* zincblende SZn, silver interstitial migration, path: the lowest for long-range travel, charge +1: r²SCAN (remark: a rival form or path lies close; an unconfirmed saddle; not checked against measurements) diffusion barrier at -1.5% volume change under isotropic (hydrostatic) strain 0.294 eV, diffusion barrier at +1.5% volume change under isotropic (hydrostatic) strain 0.235 eV, activation energy for migration in the most favorable orientation, (001) biaxial strain of -2% 0.299 eV, migration energy at -1% strain under uniaxial stress along [110], most favorable orientation 0.258 eV
* sinoite (N₂OSi₂), chromium interstitial migration, path: the lowest for long-range travel along one line, charge +1: r²SCAN (remark: the supercell may bias an open shell's anisotropy; not checked against measurements) diffusion barrier at -1.5% volume change under isotropic (hydrostatic) strain 0.409 eV, diffusion barrier at +1.5% volume change under isotropic (hydrostatic) strain 0.256 eV, diffusion barrier at -2% equibiaxial strain in the (001) plane 0.538 eV, diffusion barrier at +2% equibiaxial strain in the (001) plane 0.181 eV, migration barrier Em, uniaxially stressed along [100] to -1% strain 0.331 eV, migration barrier Em, uniaxially stressed along [100] to +1% strain 0.328 eV
* rutile GeO2 (P42/mnm), Nb migration by the vacancy mechanism, path: the lowest for long-range travel along one line, on Ge's site, paired with a vacancy of Ge, charge -3: r²SCAN (remark: a rival form or path lies close; not checked against measurements) diffusion barrier at -1.5% volume change under isotropic (hydrostatic) strain 4.420 eV, diffusion barrier at +1.5% volume change under isotropic (hydrostatic) strain 4.072 eV, diffusion barrier at -2% equibiaxial strain in the (001) plane 4.530 eV, diffusion barrier at +2% equibiaxial strain in the (001) plane 3.868 eV, migration energy at -1% strain under uniaxial stress along [100], most favorable orientation 4.285 eV, migration energy at +1% strain under uniaxial stress along [100], most favorable orientation 4.192 eV
* wurtzite ZnO (P63mc), Fe migration by the interstitial mechanism, path: the lowest for long-range travel within one plane, charge +2: r²SCAN (remark: a rival form or path lies close; the supercell may bias an open shell's anisotropy; not checked against measurements) diffusion barrier at -1.5% volume change under isotropic (hydrostatic) strain 0.340 eV, diffusion barrier at +1.5% volume change under isotropic (hydrostatic) strain 0.260 eV, diffusion barrier at -2% equibiaxial strain in the (001) plane 0.327 eV, diffusion barrier at +2% equibiaxial strain in the (001) plane 0.258 eV, migration energy at -1% strain under uniaxial stress along [100], most favorable orientation 0.288 eV, migration energy at +1% strain under uniaxial stress along [100], most favorable orientation 0.276 eV
* C (Fd-3m), Pt migration by the interstitial mechanism, path: the lowest for long-range travel, charge 0: r²SCAN (remark: a rival form or path lies close; this method missed its lab check) diffusion barrier at -1.5% volume change under isotropic (hydrostatic) strain 4.777 eV, diffusion barrier at +1.5% volume change under isotropic (hydrostatic) strain 4.676 eV, activation energy for migration in the most favorable orientation, (001) biaxial strain of -2% 4.717 eV, activation energy for migration in the most favorable orientation, (001) biaxial strain of +2% 4.697 eV, migration energy at -1% strain under uniaxial stress along [110], most favorable orientation 4.655 eV, migration energy at +1% strain under uniaxial stress along [110], most favorable orientation 4.752 eV
* zincblende GaP, boron interstitial migration, path: the lowest for long-range travel, charge -1: r²SCAN (remark: a rival form or path lies close; not checked against measurements) diffusion barrier at -1.5% volume change under isotropic (hydrostatic) strain 0.914 eV, diffusion barrier at +1.5% volume change under isotropic (hydrostatic) strain 0.858 eV, activation energy for migration in the most favorable orientation, (001) biaxial strain of -2% 0.934 eV, activation energy for migration in the most favorable orientation, (001) biaxial strain of +2% 0.799 eV, migration energy at -1% strain under uniaxial stress along [110], most favorable orientation 0.903 eV, migration energy at +1% strain under uniaxial stress along [110], most favorable orientation 0.901 eV
* anatase O₂Ti, silver interstitial migration, path: the lowest for long-range travel, charge +2: r²SCAN (remark: the supercell may bias an open shell's anisotropy; not checked against measurements) diffusion barrier at -1.5% volume change under isotropic (hydrostatic) strain 1.082 eV, diffusion barrier at +1.5% volume change under isotropic (hydrostatic) strain 0.924 eV, diffusion barrier at -2% equibiaxial strain in the (001) plane 0.893 eV, diffusion barrier at +2% equibiaxial strain in the (001) plane 1.054 eV, migration energy at -1% strain under uniaxial stress along [100], most favorable orientation 0.874 eV, migration energy at +1% strain under uniaxial stress along [100], most favorable orientation 0.912 eV
* α-Al2O3 (R-3c), Co migration by the interstitial mechanism, path: the lowest for long-range travel along one line, charge +3: r²SCAN (remark: a change of spin could lower the barrier; the supercell may bias an open shell's anisotropy; a doubtful electronic state; not checked against measurements) diffusion barrier at -1.5% volume change under isotropic (hydrostatic) strain 3.062 eV, diffusion barrier at +1.5% volume change under isotropic (hydrostatic) strain 2.788 eV, diffusion barrier at -2% equibiaxial strain in the (001) plane 3.203 eV, diffusion barrier at +2% equibiaxial strain in the (001) plane 2.688 eV, migration energy at -1% strain under uniaxial stress along [100], most favorable orientation 2.961 eV, migration energy at +1% strain under uniaxial stress along [100], most favorable orientation 2.862 eV
* rocksalt MgO, vacancy-assisted diffusion of substitutional nitrogen on oxygen sites, path: the lowest for long-range travel, charge -1: r²SCAN (remark: a rival form or path lies close; a doubtful electronic state; not checked against measurements) diffusion barrier at -1.5% volume change under isotropic (hydrostatic) strain 5.374 eV, diffusion barrier at +1.5% volume change under isotropic (hydrostatic) strain 5.091 eV, activation energy for migration in the most favorable orientation, (001) biaxial strain of -2% 5.349 eV, activation energy for migration in the most favorable orientation, (001) biaxial strain of +2% 4.773 eV, migration energy at -1% strain under uniaxial stress along [110], most favorable orientation 5.253 eV, migration energy at +1% strain under uniaxial stress along [110], most favorable orientation 5.027 eV
* m-O₂Zr, cobalt interstitial migration, path: the lowest for long-range travel within one plane, charge +3: r²SCAN (remark: a change of spin could lower the barrier; a rival form or path lies close; the supercell may bias an open shell's anisotropy; a doubtful electronic state; not checked against measurements) diffusion barrier at -1.5% volume change under isotropic (hydrostatic) strain 3.474 eV, diffusion barrier at +1.5% volume change under isotropic (hydrostatic) strain 2.890 eV, diffusion barrier at -2% equibiaxial strain in the (001) plane 3.070 eV, diffusion barrier at +2% equibiaxial strain in the (001) plane 3.231 eV, migration barrier Em, uniaxially stressed along [100] to -1% strain 3.259 eV, migration barrier Em, uniaxially stressed along [100] to +1% strain 3.111 eV